Crystal & Symmetry & Case & Functional & Result \\
\hline
lanthanum chloride La$_2$Cl$_5$ & P2$_1$/m, monoclinic & T = 300 K & r2SCAN+rVV10 & median velocity of phonons carrying heat along the worst-conducting direction 1.2 km s⁻¹; median heat-carrier lifetime in the least thermally conductive direction 16 ps \\
AsO$_2$ (arsenic dioxide) & P$\bar{1}$, triclinic & T = 300 K & r2SCAN+rVV10 & median group speed of heat-carrying modes in the direction of best heat conduction 2.1 km s⁻¹; median relaxation time of heat-carrying phonons along the highest-κ direction 14 ps \\
orthorhombic palladium disulfide & Pbca, orthorhombic & T = 600 K & r2SCAN+rVV10 & median velocity of phonons carrying heat along the worst-conducting direction 1.3 km s⁻¹; median heat-carrier lifetime in the least thermally conductive direction 28 ps \\
FeV(PO4)2F2 & P-1 & at 300 K & r2SCAN+U & median velocity of phonons carrying heat along the worst-conducting direction 1.6 km s⁻¹; median heat-carrier lifetime in the least thermally conductive direction 3.8 ps \\
PSe & C2/m, monoclinic & T = 300 K & r2SCAN+rVV10 & median velocity of phonons carrying heat along the worst-conducting direction 0.87 km s⁻¹; median heat-carrier lifetime in the least thermally conductive direction 16 ps \\
Mo$_2$SeS$_3$ & P3m1, trigonal & T = 600 K & r2SCAN+rVV10 & median velocity of phonons carrying heat along the worst-conducting direction 1.6 km s⁻¹; median heat-carrier lifetime in the least thermally conductive direction 46 ps \\
sodium lithium niobium selenide NaLiNb$_2$Se$_4$ & P$\bar{3}$m1, trigonal & T = 600 K & r2SCAN & median group speed of heat-carrying modes in the direction of best heat conduction 2.1 km s⁻¹; median relaxation time of heat-carrying phonons along the highest-κ direction 5.5 ps \\
3R-WSe2 & R3m & at 300 K & r2SCAN+rVV10 & median group speed of heat-carrying modes in the direction of best heat conduction 2.3 km s⁻¹; median relaxation time of heat-carrying phonons along the highest-κ direction 44 ps \\
Nd$_2$Fe$_2$O$_3$Se$_2$ & I4/mmm, tetragonal & T = 300 K & r2SCAN & median group speed of heat-carrying modes in the direction of best heat conduction 1.9 km s⁻¹; median relaxation time of heat-carrying phonons along the highest-κ direction 4.0 ps \\
Ho2Te4O11 & C2/c & at 300 K & r2SCAN & median group speed of heat-carrying modes in the direction of best heat conduction 2.0 km s⁻¹; median relaxation time of heat-carrying phonons along the highest-κ direction 12 ps \\
barium gold tin sulfide BaAu$_2$SnS$_4$ & C222$_1$, orthorhombic & T = 600 K & r2SCAN+rVV10 & median velocity of phonons carrying heat along the worst-conducting direction 0.99 km s⁻¹; median heat-carrier lifetime in the least thermally conductive direction 12 ps \\
copper zinc tungsten oxide CuZnW$_2$O$_8$ & P1, triclinic & T = 300 K & r2SCAN & median velocity of phonons carrying heat along the worst-conducting direction 1.5 km s⁻¹; median heat-carrier lifetime in the least thermally conductive direction 9.2 ps \\
monoclinic copper(II) fluoride & - & T = 300 K & r2SCAN & median group speed of heat-carrying modes in the direction of best heat conduction 2.2 km s⁻¹; median relaxation time of heat-carrying phonons along the highest-κ direction 3.6 ps \\
MnV(PO4)2F2 & P-1 & at 300 K & r2SCAN+U & median velocity of phonons carrying heat along the worst-conducting direction 1.9 km s⁻¹; median heat-carrier lifetime in the least thermally conductive direction 6.2 ps \\
GdB$_3$O$_6$ (gadolinium metaborate) & C2/c, monoclinic & T = 300 K & r2SCAN & median group speed of heat-carrying modes in the direction of best heat conduction 2.9 km s⁻¹; median relaxation time of heat-carrying phonons along the highest-κ direction 1.2 ps \\
WMoTe2Se2 & P-6m2 & at 300 K & r2SCAN+rVV10 & median velocity of phonons carrying heat along the worst-conducting direction 1.3 km s⁻¹; median heat-carrier lifetime in the least thermally conductive direction 110 ps \\
strontium copper oxide SrCu$_2$O$_3$ & Cmmm, orthorhombic & T = 300 K & r2SCAN & median velocity of phonons carrying heat along the worst-conducting direction 2.0 km s⁻¹; median heat-carrier lifetime in the least thermally conductive direction 6.9 ps \\
Fe$_2$SeS & P4mm, tetragonal & T = 600 K & r2SCAN+rVV10 & median velocity of phonons carrying heat along the worst-conducting direction 1.2 km s⁻¹; median heat-carrier lifetime in the least thermally conductive direction 19 ps \\
Sr$_3$SbN & P6$_3$/mmc, hexagonal & T = 300 K & r2SCAN+rVV10 & median group speed of heat-carrying modes in the direction of best heat conduction 2.8 km s⁻¹; median relaxation time of heat-carrying phonons along the highest-κ direction 3.6 ps \\
Ba2MnScTe5 & Cmc21 & at 300 K & r2SCAN+rVV10 & median group speed of heat-carrying modes in the direction of best heat conduction 1.1 km s⁻¹; median relaxation time of heat-carrying phonons along the highest-κ direction 10 ps \\
CaHI (calcium hydride iodide) & P4/nmm, tetragonal & T = 600 K & r2SCAN+rVV10 & median group speed of heat-carrying modes in the direction of best heat conduction 1.8 km s⁻¹; median relaxation time of heat-carrying phonons along the highest-κ direction 7.0 ps \\
Nb$_2$NiSe$_2$S$_4$ & C2/m, monoclinic & T = 300 K & r2SCAN+rVV10 & median velocity of phonons carrying heat along the worst-conducting direction 1.2 km s⁻¹; median heat-carrier lifetime in the least thermally conductive direction 57 ps \\
BiGeTe$_3$ & C2/m, monoclinic & T = 300 K & r2SCAN+rVV10 & median group speed of heat-carrying modes in the direction of best heat conduction 1.2 km s⁻¹; median relaxation time of heat-carrying phonons along the highest-κ direction 5.1 ps \\
rubidium sodium aluminum arsenide Rb$_2$NaAlAs$_2$ & Ibam, orthorhombic & T = 300 K & r2SCAN+rVV10 & median group speed of heat-carrying modes in the direction of best heat conduction 1.6 km s⁻¹; median relaxation time of heat-carrying phonons along the highest-κ direction 9.8 ps \\
AlSe & P-6m2 & at 300 K & r2SCAN+rVV10 & median group speed of heat-carrying modes in the direction of best heat conduction 2.1 km s⁻¹; median relaxation time of heat-carrying phonons along the highest-κ direction 37 ps \\
La$_2$Te$_4$O$_{11}$ & C2/c, monoclinic & T = 600 K & r2SCAN & median velocity of phonons carrying heat along the worst-conducting direction 1.3 km s⁻¹; median heat-carrier lifetime in the least thermally conductive direction 4.4 ps \\
rubidium magnesium iron hydride Rb$_2$MgFeH$_6$ & P$\bar{3}$m1, trigonal & T = 300 K & r2SCAN & median group speed of heat-carrying modes in the direction of best heat conduction 7.1 km s⁻¹; median relaxation time of heat-carrying phonons along the highest-κ direction 3.2 ps \\
Tl2Te3O7 & P-1 & at 300 K & r2SCAN & median velocity of phonons carrying heat along the worst-conducting direction 0.77 km s⁻¹; median heat-carrier lifetime in the least thermally conductive direction 4.4 ps \\
Cs$_2$P$_2$Se$_6$ & Immm, orthorhombic & T = 300 K & r2SCAN+rVV10 & median velocity of phonons carrying heat along the worst-conducting direction 0.97 km s⁻¹; median heat-carrier lifetime in the least thermally conductive direction 7.8 ps \\
silver zinc chromium fluoride AgZnCrF$_6$ & P$\bar{3}$1c, trigonal & T = 300 K & r2SCAN+U & median group speed of heat-carrying modes in the direction of best heat conduction 1.4 km s⁻¹; median relaxation time of heat-carrying phonons along the highest-κ direction 3.3 ps \\
yttrium tungsten nitride YWN$_3$ & P2$_1$/m, monoclinic & T = 600 K & r2SCAN & median group speed of heat-carrying modes in the direction of best heat conduction 2.5 km s⁻¹; median relaxation time of heat-carrying phonons along the highest-κ direction 3.5 ps \\
Ge$_2$SiAs$_3$ & C2/m, monoclinic & T = 600 K & r2SCAN+rVV10 & median group speed of heat-carrying modes in the direction of best heat conduction 2.0 km s⁻¹; median relaxation time of heat-carrying phonons along the highest-κ direction 19 ps \\